When an H atom (neighbours Ga at 1.57 Å (which has 3 O), In at 2.38 Å (5 O); nearest O at 2.50 and 2.77 Å) at an O vacancy holding two H (charge +2; as one H on metal and a hydroxyl; the missing O was bonded to 3 In and 1 Ga; nearest metals Ga at 1.8 Å, In at 2.3 Å, In at 2.5 Å, In at 2.5 Å and Ga at 3.6 Å) in amorphous indium gallium zinc oxide with an atomic ratio of In:Ga:Zn = 2:1:2 is calculated with r²SCAN (remark: such values missed their lab check, which had only other elements; a learned potential made the glass), the quadrupole coupling C_Q of ²H is 0.073 MHz and the field-gradient asymmetry η is 0.03.